ordered Sn<sub>0.2</sub>Ge<sub>0.8</sub>Te in R3m; DFT-PBE; volume: 29.1 Å³/atom
Na<sub>5</sub>La<sub>6</sub>O<sub>6</sub>Br<sub>13</sub> in Cmm2; DFT-r2SCAN; volume: 24.9 Å³/atom
RbTlSn<sub>2</sub>Po<sub>6</sub> in P1; DFT-r2SCAN; density: 6.83 g/cm³; cohesive energy: 2.50 eV/atom
CsFeO<sub>2</sub> in I-42d; r2SCAN linear response, Monte Carlo; Néel temperature by linear response: 1052 K
SrMnO<sub>2</sub> in Cmc2<sub>1</sub>; r2SCAN+U; formation energy: -2.50 eV/atom
CoCrCl<sub>4</sub> in Fdd2; r2SCAN+U; formation energy: -1.17 eV/atom
WF<sub>3</sub> in Pm-3m; DFT-HSE06; theoretical band gap: 3.39 eV
Sr2HoWO6 in C2/m; r2SCAN+U; shear modulus: 63 GPa; Young's modulus: 166 GPa
CoWCl<sub>5</sub> in C2/m; r2SCAN+U+rVV10; volume: 22.9 Å³/atom
fcc Cs; DFT-r2SCAN; magnetic moment: 0.00 μB/atom
SrCa2MoO6 in R3; DFT-r2SCAN; formation energy: -2.91 eV/atom
Li<sub>3</sub>SbSe<sub>3</sub> in P6<sub>3</sub>; DFT-PBE; formation energy: -0.87 eV/atom